First-principles data

We ran r2SCAN+rVV10 on one triplet O2 molecule in a-SiCN:H (39 at.% H, Si36N22C28H54) (at the minimum-energy site of one simulation cell, centre 2.19 Å from the closest atom of the guest-free glass, closest contact O···H = 2.48 Å) (remark: not checked against measurements; the glass is a bond-switching model; the search can miss sites where the gas takes an electron or reacts) and found that its solution energy E_sol (gas-phase reference, negative = bound) is -0.23 eV and its zero-point correction to the dissolution energy is 0.02 eV. We ran ωB97M-V//ωB97X-D3(BJ) on dissociative ionization of gaseous PF2 into PF + F⁺ + 2 e⁻ by electron impact (remark: not checked against measurements) and found that its thermochemical threshold at 0 K is 22.63 eV. When *NbBr5 + *SiH3 → *NbBr4 + *SiH3Br on Si-terminated NbSi2(10-12) is calculated with optB88-vdW//rev-vdW-DF2 (remark: the same calculation in rev-vdW-DF2 missed its lab check; the surface itself rearranges; the barrier may be too low, as DFT didn't follow the whole path), the E_TS − E_IS, with the reactants adsorbed separately as the initial state is 1.02 eV. When polar orthorhombic (Pca21) HfO2 with N on 3.12% of the anion sites and F on 3.12% of the anion sites (Hf32O60N2F2 supercell, zero stress) is calculated with r2SCAN+rVV10, the mean BEC of Hf is 5.17 e, the mean BEC of N is -3.14 e, the mean BEC of O is -2.60 e and the mean BEC of F is -1.60 e. When Sr incorporated on the Si sublattice (Sr_Si) in 4H-silicon carbide (Wyckoff 2a site, 4-fold coordinated by C, mean neighbour distance 1.88 Å) is calculated with r²SCAN (remark: the spin is unsure), the number of singly occupied orbitals in the +2 charge state is 4, the number of singly occupied orbitals in the +1 charge state is 3, the number of singly occupied orbitals in the 0 charge state is 2, the number of singly occupied orbitals in the -1 charge state is 1, the number of singly occupied orbitals in the -2 charge state is 0.0 and the on-site magnetic moment of Sr in the +2 charge state, integrated over the PAW sphere is 0.49 μB. When the aqueous cleavage of the Si-O bond of Si-OH at a corner of the cage Si4O6, whose other corners bear H (a cluster model of SiO2) by H3PO4 (with 3 extra explicit water molecules and 1 M etchant, via an associative route) is calculated with LC-ωPBE-D3(BJ)/SMD//B3LYP-D4 (remark: this method missed its lab check; in ωB97M-V/SMD it lies below a neighboring minimum, so is no barrier from that side), the relative Gibbs energy of TS1 (Si-O formation, 25 °C, separated reactants taken as zero) is 34.6 kJ mol⁻¹. We ran rev-vdW-DF2 on Al(N(CH3)2)(Me-amd) adsorbed on Al/Ir-terminated IrAl(110) (Me-amd: N,N'-dimethylacetamidinate) (remark: this method missed its lab check) and found that its formation energy w.r.t. Al(s) + CH4(g) + NH3(g) + H2(g) is 2.24 eV. We ran harmonic transition-state theory on r2SCAN+rVV10//rev-vdW-DF2 on the reaction Ru(C6H6)(chd)* → Ru(C6H6)* + chd* on Ru(0001) precovered with 7.5 NH per nm² (1.59 nm² cell, chd: 1,3-cyclohexadiene) (remark: the same calculation in rev-vdW-DF2 missed its lab check on clean surfaces' barriers; DFT didn't follow the whole path; may be too fast, as any rise to the separated fragments isn't counted) and found that its log10 k_fwd (s⁻¹) at 200 °C is -10.2, its log10 k_fwd (s⁻¹) at 300 °C is -6.1, its log10 k_fwd (s⁻¹) at 400 °C is -3.2 and its common logarithm of the reaction probability per surface collision from the gas phase at 300 °C, layer blocking not included is -14.5. We ran r2SCAN+rVV10//rev-vdW-DF2 on the reaction Ti(N(CH3)2)2(NH)Cl* → Ti(N(CH3)2)2Cl* + NH* on N/Ti-terminated TiN(100) (remark: this method puts whole depositions too far uphill) and found that its reaction energy for separately adsorbed reactants and products is 2.28 eV. We ran r2SCAN+rVV10 on a shorted capacitor of monoclinic (P21/c) Hf0.5Zr0.5O2 (001) between Ti-ended TiN(111) electrodes (8 cation planes thick, ordered alloy, clamped to the polar phase's lattice, twofold axis a along the polar phase's long axis, rock-salt TiN strained to fit the film, abrupt single-domain model, at the wider of its two interfaces) (remark: not checked against measurements; the film reconstructed here) and found that its number of contacts from film Zr to electrode Ti, normalized by interface area is 13.9 per nm², its minimum Zr(film)–Ti(electrode) interatomic distance d_min is 3.05 angstrom and its interatomic distance averaged over Zr(film)···Ti(electrode) contacts is 3.47 angstrom. We ran RPBE on rescaled rev-vdW-DF2 geometries on outward diffusion of O at the Ni/Si-terminated NiSi(111) surface (axes b < a < c, the most weakly bound atom of an adsorbed layer of 10.4 O atoms/nm² (8 per cell), with the others left on the surface, from its most stable site up to 2.15 Å deep to that on the surface) (remark: not checked against measurements; the layer reconstructs the surface, and other reconstructions may be lower; metastable, as a structure with another adatom moved lies lower; the saddle leads to a state with another adatom moved) and found that its overall ΔE‡ (no ZPE correction) is 0.58 eV. When the reaction in water of the OH⁻ anion with the silicon nitride model compound Si(NHSiH3)2(OH)-NHSiH3 to break the Si–N bond (with 3 extra explicit water molecules and 1 M etchant, via an associative route) is calculated with PBE0-D3(BJ)/SMD//B3LYP-D4 (remark: this method missed its lab check; the change with temperature is unreliable; ωB97M-V's Si-N barriers are far below those from measured etch rates), the log10 of the reaction rate per bond in 1/s from the Eyring equation at 80 °C with 1 M etchant is 2.7.